DFT results

Formula, System, Functional, W 5d character of the added electron's orbital in the dissociated anion [%], F 2p character of the added electron's orbital in the dissociated anion [%], Excess-electron orbital weight outside the occupied shells of the isolated atoms (dissociated anion) [%], r.m.s. radius of the captured electron's orbital in the anion after dissociation [angstrom]
gaseous WF6(SMe2), name: (dimethyl sulfide)hexafluorotungsten, ωB97M-V//ωB97X-D3(BJ), 66, 28, 7, 1.3